Compound; Symmetry; Case; Functional; Result
Zn2GaO2N; P63mc; -; HSE06 hybrid DFT; formation enthalpy -1.21 eV/atom
Zr6O; P-31m; N(i) defect; r2SCAN meta-GGA; "binding energy of a single interstitial N atom 4.17 eV; volume change on inserting one N atom 2.0 Å³; change in total magnetic moment of the cell on adding one N atom 0.00 μB"
AgTi8O12(SO4)7; P1; -; r2SCAN meta-GGA; "elastic shear modulus 35 GPa; Young's modulus of elasticity 87 GPa"
Ba2Sc2O5; Pbam; -; a search for hops corrected in HSE06 (with a learned potential, which alone relaxed some or all structures); HSE06 migration barrier of interstitial Cu along the lowest-energy path 1.58 eV
(102) Ce2SnO2 surface; I4/mmm; -; r2SCAN meta-GGA; WF 3.12 eV
Sc8OsAg2; C2/m; -; HSE06 hybrid DFT; calculated energy band gap 0.00 eV
(10-11) Co4GaGe3 surface; R3; -; RPBE; surface formation energy 1.18 J/m²
(101) Sc2TaN3 surface; Pnma; -; r2SCAN meta-GGA; surface formation energy 1.78 J/m²
(310) Ta4CoBe surface; P4/mcc; treated as non-magnetic; r2SCAN meta-GGA; surface formation energy 2.94 J/m²
ZnAl2Te4; I-4; neutral Al vacancy, Al-rich; r²SCAN+rVV10; ΔE_f 2.80 eV
ScNbN2; R-3m; -; r2SCAN meta-GGA; total magnetic moment per atom 0.00 μ_B/atom
SmGaTe2; P21/m; -; r²SCAN+rVV10; formation enthalpy -1.15 eV/atom